transition-state theory on rev-vdW-DF2//r²SCAN+rVV10 gives the reaction O-H* + Ru(EtCp)2 → O-Ru(EtCp)* + EtCpH (Ru(EtCp)2 = bis(ethylcyclopentadienyl)ruthenium) at a full inhibitor layer of butyl(dimethylamino)dimethylsilane (bound by SiMe2(nBu)(NMe2) + H* → SiC6H15* + C2H7N; 2.1 per nm²), less one molecule per cell, on a-SiO2 slab with 4.1 surface OH per nm² (1.45 nm² periodic slab, gas held at 10 Pa) (remark: not checked against measurements; one patch of a glass that a learned potential made; the separated products may be too high; the slab has a lower form; with estimated vibrations) an Arrhenius activation energy for desorption of the gaseous product at 250 °C of 1.22 eV and a log10(k_des/s⁻¹) of the gaseous product at 250 °C of 5.1.
transition-state theory on r²SCAN+rVV10 predicts that the reaction C7H5O2* + H* → PhCOOH at a full inhibitor layer of benzoic acid (bound by PhCOOH + NH2* → C7H5O2* + NH3; 4.3 per nm²) on a-Si3N4 surface bearing 4.3 NH2 groups and 4.3 NH groups per nm² (in-plane cell area 1.16 nm²) (remark: this method missed its lab check on layers' densities and losses; its edge-sharing tetrahedra may be unusually reactive; one patch of a glass that a learned potential made; other bonds change too; the slab has a lower form) has an Arrhenius activation energy for desorption of the gaseous product at 250 °C of 1.01 eV, a lg(A/s⁻¹), desorption of the gaseous product, T = 250 °C of 18.0 and a log10(k_des/s⁻¹) of the gaseous product at 250 °C of 8.3.
transition-state theory on HSE06-D3(BJ)//r²SCAN+rVV10 predicts that the reaction [C4H10O3P]H* + Hf(NEtMe)4 → [C4H10O3P]Hf(NEtMe)3* + HNEtMe (Hf(NEtMe)4 = tetrakis(ethylmethylamido)hafnium) at a full inhibitor layer of butylphosphonic acid (bound by BuPO3H2 + OH* → PC4H10O3* + H2O; 3.3 per nm²) on amorphous HfO2 with 6.7 OH per nm² (1.19 nm² cell, gas at 10 Pa) (remark: not checked against measurements; one patch of a glass that a learned potential made; with estimated vibrations) has an Arrhenius activation energy for desorption of the gaseous product at 250 °C of 0.43 eV and a log10(k_des/s⁻¹) of the gaseous product at 250 °C of 12.3.
transition-state theory on HSE06-D3(BJ)//r²SCAN+rVV10 gives the reaction C3H7Cl2Si* + H2 → C3H8Cl2Si + H* at a full inhibitor layer of trichloro(propyl)silane (bound by Si(nPr)Cl3 + H* → SiC3H7Cl2* + HCl; 2.7 per nm²) on a-Al2O3 slab with 7.2 surface OH per nm² (1.11 nm² periodic slab, gas held at 10 Pa) (remark: r2SCAN+rVV10 missed its lab check on layers' densities and losses; one patch of a glass that a learned potential made; other bonds change too; the slab has a lower form) an Arrhenius activation energy for desorption of the gaseous product at 250 °C of 0.90 eV and a log10(k_des/s⁻¹) of the gaseous product at 250 °C of 9.7.